{"formula": "ordered In₀.₁₂₅Al₀.₈₇₅N", "sg": "Cm, monoclinic", "case": "point defect Ir_Al, an ordered alloy, on the 4b site with 4 N neighbours at a mean 1.90 Å", "xc": "hybrid DFT (HSE06)", "remark": "spin-orbit coupling matters here, and is left out; less sure for a partly filled d or f shell; the host's gap may be too narrow", "(−/2−) CTL above the VBM [eV]": 3.84, "(−/2−) CTL below the CBM [eV]": 0.71}
{"formula": "RuAl (ruthenium monoaluminide)", "sg": "Pm3̄m, cubic", "case": "isolated 0.78 nm thick (111) slab, 9 atomic layers, both faces Al-terminated, with 6.5 Cl atoms/nm² adsorbed in an ordered layer on the top face", "xc": "DFT (r2SCAN)", "relaxed d_1,2 (top layer = 1) [angstrom]": 0.658, "relaxed d_2,3 (top layer = 1) [angstrom]": 0.977, "relaxed d_3,4 (top layer = 1) [angstrom]": 0.835}
{"formula": "ionizing electron–TaO(NH₂) collision producing TaO + NH₂⁺ + 2e in the gas phase", "xc": "ωB97M-V//ωB97X-D3(BJ)", "remark": "not checked against measurements; spin-contaminated", "thermodynamic energy threshold E_thr at 0 K [eV]": 15.14}
{"formula": "one Sn atom on free-standing monolayer GaS with one S vacancy in the upper face", "case": "at the transition state for passing through", "xc": "r2SCAN+rVV10", "out-of-plane position relative to the sheet center plane [angstrom]": -0.09, "net atomic charge of Sn from Bader analysis [e]": 0.48, "μ_Sn (Hirshfeld) [Bohr magnetons]": 0.00, "net spin moment [Bohr magnetons]": 0, "shortest Sn–Ga distance d_min [angstrom]": 2.47, "shortest Sn–S distance d_min [angstrom]": 2.60}
{"formula": "Ru (elemental ruthenium)", "sg": "P6₃/mmc, hexagonal", "case": "pair of N atoms occupying interstitial sites, 96-site supercell, 4.31 Å apart, sharing no host neighbours, each N beside 6 Ru", "xc": "PBEsol on rescaled r2SCAN geometries", "remark": "not checked against measurements; may not be converged with the k-mesh", "binding energy Eb (positive values indicate an attractive interaction) [eV]": 0.007}
{"formula": "first transition state in the aqueous cleavage of the Si-O bond of Si(OH)-O at a corner of the prism Si6O9, on the edge between its two triangles, whose other corners bear H (a cluster model of SiO2) by OH⁻", "case": "3 further explicit waters, etchant at 1 mol/L, associative path; at this point: Si-O forms and H transfer", "xc": "ωB97M-V/SMD//B3LYP-D4", "Si-O Wiberg bond order (bond to the leaving group)": 0.68, "IAO charge on the central Si atom [e]": 1.91, "net atomic charge of the leaving O from IAO population analysis [e]": -1.00, "bond order (Wiberg) of the nascent Si–O bond": 0.16}
{"formula": "gas-phase dissociative electron attachment e⁻ + Rh(acac)(cod) → Rh(acac)⁻ + cod", "case": "acac: acetylacetonato, cod: 1,5-cyclooctadiene", "xc": "B2GP-PLYP-D3(BJ)//ωB97X-D3(BJ)", "remark": "not checked against measurements; a ground state's spin is unsure", "thermodynamic energy threshold E_thr at 0 K [eV]": 3.79}
{"formula": "OH-terminated amorphous SiO₂ (4.1 OH nm⁻²)", "case": "etch step (*O)SiF3 + H2(g) → *OH + SiHF3(g) (H2 breaking the last Si-O back bond; once the site has reacted with 2 HF), at the Si that starts bonded to F at 1.56, F at 1.57, F at 1.57 and O at 1.60 Å, whose 1.60 Å bond breaks, 1.45 nm² cell", "xc": "HSE06-D3(BJ)//r2SCAN+rVV10", "remark": "one patch of a glass that a learned potential made; one site of one small amorphous model; the surface is metastable, as it has a lower form", "lowest unoccupied energy level of the slab relative to vacuum after the reaction step and removal of any gaseous product [eV]": -1.56}
{"formula": "amorphous ternary oxide containing gallium and zinc in a mole ratio of 1 to 1", "case": "O atom (bonded to 2 Ga and 1 Zn at 1.84 to 1.98 Å), defect-free, quenched sample 2", "xc": "HSE06 on r2SCAN geometries", "remark": "such values missed their lab check; a learned potential made the glass", "¹⁷O quadrupole coupling constant (C_Q) [MHz]": 4.65}
{"formula": "rutile-type TiO₂ with 2 substitutional Al on the Ti sublattice and 1 vacancy on the O sublattice per 8-formula-unit cell", "case": "lowest arrangement found, (101) film clamped to the lattice of RuO2, space group P1, the ideal rutile cell's axes", "xc": "DFT (LDA)", "remark": "the same calculation in PBEsol on the r2SCAN+rVV10 structure missed its lab check", "ε∞ along a": 5.73, "ε∞ (E ∥ b)": 5.62, "optical dielectric constant along the c axis": 6.57}
{"formula": "H-covered Si0.75Ge0.25(001)-2×1, strained to the lattice of Si (−1.0%)", "case": "reaction SiCl2(g) + H* → SiHCl2* (insertion in a surface bond) at a surface Si atom, 2.36 nm² cell", "xc": "HSE06-D3(BJ)//r2SCAN+rVV10", "remark": "not checked against measurements; one random arrangement of the alloy", "adsorption energy before reaction (negative if bound) [eV]": -0.94, "energy change on going from the separated reactants to the product [eV]": -2.17}
{"formula": "one cesium atom on free-standing graphene with a double vacancy whose 4 edge atoms are replaced by nitrogen", "case": "at the transition state for passing through", "xc": "r2SCAN+rVV10", "sheet distortion energy (E_dist) [eV]": 4.98}